We ran a test of r²SCAN+U's magnetic order (no splitting calculated) on ludwigite Ni2MnO5B and found that its average altermagnetic spin splitting (HSE06) is 0.000 eV.

We ran HSE06 on FeNiHTeO6 (#4) and found that its average altermagnetic spin splitting (HSE06) is 0.039 eV.

When V2GaO4 (#119) is calculated with HSE06, the average altermagnetic spin splitting (HSE06) is 0.130 eV.

We ran a test of r²SCAN+U's magnetic order (no splitting calculated) on BeCu2O3 (#36) (remark: not an altermagnet) and found that its average altermagnetic spin splitting (HSE06) is 0.000 eV.